Computed values

DFT (PBEsol) predicts that AgMnTiS4 [#74] (+3% biaxial strain in the (001) plane) has a magnetic moment of 0.00 Bohr magnetons per atom.

DFT (PBEsol) predicts that Co2Sn3 [#116] (-2% biaxial strain in the (001) plane) (remark: doubtful) has a magnetic moment of 0.12 Bohr magnetons per atom.

r2SCAN meta-GGA gives K2NiF4-type La2NiO4 (+4.5% uniaxial strain along [001], other dimensions held) (remark: not the ground state) a magnetic moment of 0.28 Bohr magnetons per atom.

r2SCAN meta-GGA gives Cr3NbTi2N6 [#156] a magnetic moment of 0.63 Bohr magnetons per atom.

HSE06 hybrid DFT gives ordered Cu2Zn0.5Cd0.5O4 [#216] a magnetic moment of 0.57 Bohr magnetons per atom.

HSE06 hybrid DFT gives FeB [#62] (spins up-down-up-down) a magnetic moment of 0.00 Bohr magnetons per atom. In experiments on FeB (FeB type, Pnma), the saturation moment per atom is 0.56 μB (bulk magnetic measurements).

DFT-LDA predicts that Fe2Si [#164] (+0.5% biaxial strain in the (0001) plane) has a magnetic moment of 0.64 Bohr magnetons per atom.

r2SCAN meta-GGA gives Mn2CuCd [#216] (on the lattice of Mn2CuIn) a magnetic moment of 0.03 Bohr magnetons per atom.

r2SCAN meta-GGA gives Cr2Fe [#63] a magnetic moment of 0.72 Bohr magnetons per atom.

r2SCAN meta-GGA predicts that paramelaconite (Cu4O3) (+0.75% uniaxial strain along [100]) has a magnetic moment of 0.28 Bohr magnetons per atom.

r2SCAN meta-GGA gives CuMnPO5 [#2] a magnetic moment of 0.12 Bohr magnetons per atom.

HSE06 hybrid DFT gives Cu3As2O8 [#2] (-2.25% uniaxial strain along [100], other dimensions held) (remark: not the ground state) a magnetic moment of 0.23 Bohr magnetons per atom.